hexagonal Al3IrMg3Ge2 [P-62m, no. 189]; r²SCAN; mean interband ε2 from 800 to 2500 nm: 14
cubic cesium bismuthide [Fm-3m, no. 225]; r²SCAN shifted to the HSE06 gap + SOC; direct absorption at 589 nm: 35 per μm; efficiency of an ideal solar cell 0.5 μm thick by direct absorption: 13.1 %
Sr4AgGa3 [Pmm2]; r²SCAN; elastic constant (C44): 18.1 GPa; elastic constant (C55): 11.9 GPa; elastic constant (C66): 19.8 GPa
triclinic ReBr2Cl3 [P-1, no. 2]; r²SCAN+rVV10; sizes of spin moments (with spin-orbit coupling, Re): 1.15 μB; net spin moment (with spin-orbit coupling): 1.93 μB per formula unit